A Cl_i center in Ti2AlN in P6_3/mmc (most stable site, Cl next to 2 Ti and 3 Al, Cl taken from Cl2 gas) was studied in r²SCAN+rVV10 on rescaled r²SCAN geometries (remark: not checked against measurements), where its solution energy E_sol excluding zero-point energy equals 1.77 eV and its ΔE_sol (with r2SCAN ZPE correction) equals 1.81 eV. One Ar atom in a-CaMgSi2O6 (at one cell's lowest site, centred 2.42 Å from the nearest atom of the undisturbed glass, closest contact Ar to O 2.70 Å) was studied in rev-vdW-DF2 on r²SCAN+rVV10 geometries (remark: not checked against measurements; a learned potential made the glass), where its insertion energy (from the gas phase, negative when bound) equals 0.81 eV. an extra Ir atom in amorphous HfAl2O5 (charge +2, Fermi level at mid-gap, mean over cells' lowest sites) was studied in PBEsol on r²SCAN geometries (remark: not checked against measurements; a learned potential made the glass; the glass settled further in some cells), where its heat of solution relative to bulk Ir equals 3.51 eV and its solution energy relative to an isolated Ir atom equals -4.86 eV. amorphous La2O3 with one added Sb atom (charge +5, Fermi level at mid-gap, mean over cells' lowest sites) was studied in r²SCAN+rVV10 on r²SCAN geometries (remark: not checked against measurements; a learned potential made the glass; charge or spin leaves the guest in some cells; an electronic state is unsure; the glass settled further in some cells), where its heat of solution relative to bulk Sb equals 1.32 eV and its solution energy relative to an isolated Sb atom equals -1.47 eV. Within RPBE on r²SCAN geometries, Rh on Ta's site in TaN in P-62m (the lowest of the inequivalent sites, rich limits set by the pure elements or spontaneous vacancies, ignoring other compounds) (remark: not checked against measurements; may not be converged with the cell's size) is found to have a dissolution energy of Rh from bulk Rh (Ta-rich) of 3.11 eV and a dissolution energy of Rh from bulk Rh (N-rich) of 1.15 eV. A Rh_Ti center in titanium disilicide in Cmcm was studied in optB86b-vdW on r²SCAN geometries (remark: not checked against measurements), where its heat of solution of rhodium (references: bulk Rh and bulk Ti) equals 1.86 eV. F bound to the P vacancy in molybdenum phosphide in P-6m2 (F next to 6 Mo and 1 P, including the vacancy's formation, F taken from HF with release of H2, removed P referred to the pure element) was studied in r²SCAN+rVV10 on rescaled r²SCAN geometries (remark: not checked against measurements), where its solution energy E_sol excluding zero-point energy equals 3.82 eV and its ΔE_sol (with r2SCAN ZPE correction) equals 3.75 eV. amorphous Ta2N with one added Ge atom (relaxed from the largest voids, mean over sites) was studied in RPBE on r²SCAN geometries (remark: not checked against measurements; a learned potential made the glass; the glass settled further at some sites), where its heat of solution relative to bulk Ge equals -0.17 eV. Within optB86b-vdW on r²SCAN geometries, Ni on Ti's site in Ti2CN in I41/amd (an ordered alloy) (remark: not checked against measurements) is found to have a heat of solution of nickel (references: bulk Ni and bulk Ti) of 5.05 eV. A S_i center in dititanium nitride in P4_2/mnm (most stable site, S takes a site of N and pushes that atom out, S next to 6 Ti, host N displaced off the lattice sites, S taken from H2S with release of H2) was studied in RPBE on rescaled r²SCAN geometries (remark: not checked against measurements; the lowest interstitial has a host atom off its site, which may take a high barrier to reach; in the undisturbed crystal it would dissolve less, bind to vacancies more strongly and perhaps move faster), where its solution energy E_sol excluding zero-point energy equals 0.48 eV and its ΔE_sol (with r2SCAN ZPE correction) equals 0.43 eV. K on Si's site in ZrSi2 in Cmcm (the lowest of the inequivalent sites) was studied in r2SCAN meta-GGA (remark: not checked against measurements), where its heat of solution of potassium (references: bulk K and bulk Si) equals 4.08 eV. A Be_Sc center in scandium trialuminide in Pm-3m (rich limits set by the pure elements or spontaneous vacancies, ignoring other compounds) was studied in PBEsol on r²SCAN geometries (remark: not checked against measurements), where its dissolution energy of Be from bulk Be (Al-rich) equals 1.60 eV and its dissolution energy of Be from bulk Be (Sc-rich) equals 3.50 eV. A Ti_Ni center in nickel disilicide in Fm-3m was studied in optB86b-vdW on r²SCAN geometries (remark: not checked against measurements), where its heat of solution of titanium (references: bulk Ti and bulk Ni) equals 1.74 eV. Within r2SCAN meta-GGA, a La_Al center in platinum dialuminide in Fm-3m (remark: not checked against measurements; may not be converged with the cell's size) is found to have a heat of solution of lanthanum (references: bulk La and bulk Al) of 1.52 eV. Within PBEsol on rescaled r²SCAN geometries, P bound to the Ir vacancy in iridium oxide in P4_2/mnm (P next to 6 O, including the vacancy's formation, P taken from PH3 with release of H2, removed Ir referred to the pure element) (remark: not checked against measurements) is found to have a solution energy E_sol excluding zero-point energy of -2.03 eV and a ΔE_sol (with r2SCAN ZPE correction) of -2.19 eV. Within HSE06 on r²SCAN geometries, an interstitial Ti atom in amorphous hydrogenated silicon carbonitride, a-SiCN:H, containing 39 at.% H (charge 0, mean over cells' lowest sites) (remark: not checked against measurements; the glass is a bond-switching model) is found to have a solution energy relative to an isolated Ti atom of -3.60 eV. amorphous Hf2Si2O5N2 with one added Rh atom (charge +3, Fermi level at mid-gap, mean over cells' lowest sites) was studied in HSE06 on r²SCAN geometries (remark: not checked against measurements; a learned potential made the glass; charge or spin leaves the guest in some cells), where its solution energy relative to an isolated Rh atom equals -1.47 eV. an interstitial W in porous organosilicate glass (SiCOH) (methyl:Si ratio 2:3) (charge +2, Fermi level at mid-gap, mean over cells' lowest sites) was studied in PBEsol on r²SCAN geometries (remark: not checked against measurements; the glass is a bond-switching model), where its heat of solution relative to bulk W equals 7.68 eV and its solution energy relative to an isolated W atom equals -1.47 eV. A Ga_Mo center in molybdenum mononitride in Pnma (rich limits set by the pure elements or spontaneous vacancies, ignoring other compounds) was studied in PBEsol on r²SCAN geometries (remark: not checked against measurements; the perfect host can distort, which makes this less sure), where its dissolution energy of Ga from bulk Ga (Mo-rich) equals 2.04 eV and its dissolution energy of Ga from bulk Ga (N-rich) equals 0.97 eV. amorphous Ru37Ta37N26 with one added B atom (relaxed from the largest voids, mean over sites) was studied in r2SCAN meta-GGA (remark: not checked against measurements; a learned potential made the glass), where its heat of solution relative to bulk B equals 0.20 eV. Within PBEsol on r²SCAN geometries, one additional Ir atom in an amorphous borosilicate network with four B atoms per 15 Si atoms (charge 0, mean over cells' lowest sites) (remark: not checked against measurements; the glass is a bond-switching model) is found to have a heat of solution relative to bulk Ir of 5.29 eV and a solution energy relative to an isolated Ir atom of -3.08 eV. Interstitial Sb in WN in Pm-3m was studied in PBEsol on r²SCAN geometries (remark: not checked against measurements; it pushes an atom of W off its site), where its heat of solution of Sb from bulk antimony equals 5.13 eV. Within RPBE on r²SCAN geometries, a Cd_W center in ditungsten carbide in P-31m (remark: not checked against measurements) is found to have a heat of solution of cadmium (references: bulk Cd and bulk W) of 2.71 eV. Within optB86b-vdW on r²SCAN geometries, an Au_i center in ruthenium monosilicide in Pm-3m (remark: not checked against measurements; it pushes an atom of Si off its site) is found to have a heat of solution of Au from bulk gold of 7.90 eV. Interstitial Pt in Nb2N in P-31m was studied in RPBE on r²SCAN geometries (remark: not checked against measurements; a lower, disordered structure isn't counted), where its heat of solution of Pt from bulk platinum equals 5.43 eV. Within PBE0-D3(BJ) on r²SCAN+rVV10 geometries, one Kr atom in a-Ga2O3 (at one cell's lowest site, centred 2.38 Å from the nearest atom of the undisturbed glass, closest contact Kr to O 2.68 Å) (remark: not checked against measurements; a learned potential made the glass) is found to have an insertion energy (from the gas phase, negative when bound) of 1.25 eV. A Ta_Zr center in zirconium carbide in Fm-3m (rich limits set by the pure elements or spontaneous vacancies, ignoring other compounds) was studied in RPBE on r²SCAN geometries (remark: not checked against measurements), where its dissolution energy of Ta from bulk Ta (Zr-rich) equals -0.80 eV and its dissolution energy of Ta from bulk Ta (C-rich) equals -1.67 eV. an isolated Ag atom dissolved in sp²-bonded a-BN (charge +1, Fermi level at mid-gap, mean over cells' lowest sites) was studied in r²SCAN+rVV10 on r²SCAN geometries (remark: not checked against measurements; the glass is a bond-switching model; the glass settled further in some cells), where its heat of solution relative to bulk Ag equals 1.20 eV and its solution energy relative to an isolated Ag atom equals -1.97 eV. A S_i center in trimolybdenum silicide in Pm-3n (most stable site, S taken from S2 gas) was studied in RPBE on rescaled r²SCAN geometries (remark: not checked against measurements), where its solution energy E_sol excluding zero-point energy equals 4.94 eV and its ΔE_sol (with r2SCAN ZPE correction) equals 5.00 eV. Within r2SCAN meta-GGA, a Ga_Ta center in ditantalum nitride in P-31m (rich limits set by the pure elements or spontaneous vacancies, ignoring other compounds) (remark: not checked against measurements) is found to have a dissolution energy of Ga from bulk Ga (Ta-rich) of 2.51 eV and a dissolution energy of Ga from bulk Ga (N-rich) of 0.97 eV. Within optB86b-vdW on r²SCAN geometries, a Nb_i center in molybdenum disilicide in I4/mmm (remark: not checked against measurements; may not be converged with the cell's size; it pushes an atom of Mo off its site) is found to have a heat of solution of Nb from bulk niobium of 6.72 eV. Within r2SCAN meta-GGA, Be on B's site in HfB2 in P6/mmm (rich limits set by the pure elements or spontaneous vacancies, ignoring other compounds) (remark: not checked against measurements; may not be converged with the cell's size) is found to have a dissolution energy of Be from bulk Be (Hf-rich) of -0.89 eV and a dissolution energy of Be from bulk Be (B-rich) of 0.71 eV.